Simulation summary

BaCaAu2 in P4/mmm
functional: HSE06 hybrid DFT
bulk modulus B_0: 39 GPa

beryllium dicarbide in P4_2/mnm
functional: GW (G₀W₀@r²SCAN)
calculated minimum direct energy gap: 3.525 eV

LaAuAl5 in P4/mmm
functional: HSE06 hybrid DFT
calculated band-gap energy: 0.00 eV

ZrIr2SSe5 in Cm, pressurized to 3 GPa
functional: optB86b-vdW
mean density of states in a window of roughly ±0.2 eV centred on E_F: 0.470 states/eV per atom

K3Cu3P2 in R-3m
functional: GGA-PBEsol
remark: doubtful
low-frequency dielectric constant: 12.3

MoPt4 in I4/m
functional: r2SCAN meta-GGA
minimum optical phonon frequency ω_min at the Γ point (imaginary modes negative): 112.8 cm⁻¹

YRhPtAu in Pmmm
functional: HSE06 hybrid DFT
calculated band-gap energy: 0.00 eV

Cu2InGa in P4/mmm
functional: MACE-MPA-0 (machine-learned potential)
cell volume per atom: 16.0 Å3/atom

ScTiP2 in R-3m, pressurized to 20 GPa
functional: PBEsol+DMFT
maximum long-time d-shell magnetic moment in the paramagnetic phase: 0.130 μ_B
maximum short-time (τ = 0) d-shell moment: 1.582 μ_B
quasiparticle mass enhancement: 1.105

Zr2N2Se in P6_3/mmc
functional: AM05
calculated minimum direct energy gap: 1.479 eV

LuOH in R-3m
functional: MS0
effective mass of electrons: 0.73 m_0

rubidium hexachloroplumbate(IV) in P-3m1, cell parameters taken from Cs2PbCl6
functional: r²SCAN+rVV10
calculated minimum direct energy gap: 1.540 eV